DFT results

Sr4MnO6 (space group R-3c) was studied in PBE+U, where its volume equals 14.9 Å³ per atom.